revTPSS run on Fe3NiP4 (Pm, No. 6) finished: density of states within about 0.2 eV of the Fermi energy = 0.336 states/eV per atom
DFT (LDA) run on Li2FeTe2 (P-4m2, No. 115), under biaxial strain of -1% in the (001) plane (remark: not the ground state) finished: density of states within about 0.2 eV of the Fermi energy = 0.957 states/eV per atom, spin polarization around the Fermi energy = -96.17 %, largest on-site spin moment = 3.139 Bohr magnetons
DFT-PBE run on Mo2ReS5Se, 2D slab, under an in-plane biaxial strain of -0.8% (remark: doubtful) finished: density of states within about 0.2 eV of the Fermi energy = 0.563 states/eV per atom
DFT-r2SCAN run on WMo (Cmme, No. 67), under biaxial strain of +0.8% in the (001) plane finished: density of states within about 0.2 eV of the Fermi energy = 0.487 states/eV per atom, strain energy = 2.825 meV/atom, average in-plane stress (σxx + σyy)/2 (tensile > 0) = 3.689 GPa
DFT-PBE run on Ga2Ir (P4/mmm) finished: density of states within about 0.2 eV of the Fermi energy = 0.451 states/eV per atom
DFT (LDA) run on ZrTaTi2Si4 (Pmm2, No. 25) finished: density of states within about 0.2 eV of the Fermi energy = 0.537 states/eV per atom
AM05 run on Co3Ni4Cu3 (P3m1) finished: density of states within about 0.2 eV of the Fermi energy = 0.943 states/eV per atom, spin polarization around the Fermi energy = -57.33 %, largest on-site spin moment = 1.705 Bohr magnetons
revTPSS run on SrZrZn4Sb4 (P2/m, No. 10) finished: density of states within about 0.2 eV of the Fermi energy = 0.444 states/eV per atom